Calculations on a single Rh adatom at an A-type step on Rh(111) with Co in every other edge site with RPBE (remark: the same calculation in r2SCAN+rVV10 missed its lab check on metal adatoms; the added element's arrangement is assumed) yield an adsorption energy at the step's foot, from the free atom (negative if bound) of -4.733 eV.

With r2SCAN+rVV10, we obtain for a single Ti atom adsorbed at a close-packed step of Cu(100) (remark: this method missed its lab check on metal adatoms) an adsorption energy at the step's foot, from the free atom (negative if bound) of -4.117 eV.

With r2SCAN+rVV10, we obtain for a single Cu atom adsorbed at a close-packed step of W(110) (remark: this method missed its lab check on metal adatoms; the slab's magnetism may be an artefact) an adsorption energy at the step's foot, from the free atom (negative if bound) of -4.429 eV.

Calculations on a single Ir adatom at an A-type step on Ir(111) with Ru in every other edge site with r2SCAN+rVV10 (remark: this method missed its lab check on metal adatoms; the slab's magnetism may be an artefact; the added element's arrangement is assumed) yield an adsorption energy at the step's foot, from the free atom (negative if bound) of -7.136 eV.